Simulation summary

r2SCAN+rVV10 gives the etch step ClF(g) → Cl (on the site's own Si) + F (on the site's own Si), with the surface's Si-Si (the named bond) and Si-F parted (the first reaction of ClF near the Si-Si back bond of (*Si)3SiF) on Si(111), with one F on each top Si atom (1.15 nm² cell) a zero-point correction to the activation barrier (from the adsorbed state) of -0.05 eV, a zero-point correction to the transition-state energy (relative to the separated reactants) of -0.02 eV, a zero-point correction to the adsorption energy before reaction of 0.03 eV and a zero-point correction to the reaction energy (from the separated reactants to the product) of 0.06 eV.
r2SCAN+rVV10 predicts that the reaction O-H* + SiH3Me → O-SiH2Me* + H2 (first ligand exchange) on a-SiO<sub>2</sub> at a surface coverage of 4.1 OH/nm² (periodic cell with a 1.45 nm² cross section) (remark: one patch of a glass that a learned potential made) has a zero-point correction to the activation barrier (from the adsorbed state) of -0.11 eV, a zero-point correction to the transition-state energy (relative to the separated reactants) of -0.09 eV, a zero-point correction to the adsorption energy before reaction of 0.03 eV and a zero-point correction to the reaction energy (from the separated reactants to the separated products) of -0.18 eV.